Computed values

We ran r2SCAN+U on MnSnWO6 (P-31c) and found that its average Mn Bader charge is 1.63 e, its average Sn Bader charge is 2.59 e, its average W Bader charge is 3.21 e and its average O Bader charge is -1.24 e.

We ran r2SCAN on AmNaO₂ (I4₁/amd) and found that its average Na Bader charge is 0.86 e, its average Am Bader charge is 1.92 e and its average O Bader charge is -1.39 e.

We ran r2SCAN on Ir₆La₁₂Rh (R3̄) and found that its average La Bader charge is 1.23 e, its average Rh Bader charge is -1.82 e and its average Ir Bader charge is -2.16 e.

When FeGaRh₂ (P4/mmm) is calculated with r2SCAN, the average Rh Bader charge is -0.67 e, the average Fe Bader charge is 0.73 e and the average Ga Bader charge is 0.61 e.

We ran r2SCAN on CuAu-type IrNb and found that its average Nb Bader charge is 1.23 e and its average Ir Bader charge is -1.23 e.

When BaCaI₆In₂ (R3) is calculated with r2SCAN+rVV10, the average Ba Bader charge is 1.51 e, the average Ca Bader charge is 1.53 e, the average In Bader charge is 0.65 e and the average I Bader charge is -0.72 e.

We ran r2SCAN on SrLa2MgCo (P4/mmm) and found that its average Sr Bader charge is 0.92 e, its average La Bader charge is 0.53 e, its average Mg Bader charge is 0.67 e and its average Co Bader charge is -2.58 e.

When LuSeBr (Pmmn) is calculated with r2SCAN+rVV10, the average Lu Bader charge is 1.97 e, the average Se Bader charge is -1.28 e and the average Br Bader charge is -0.69 e.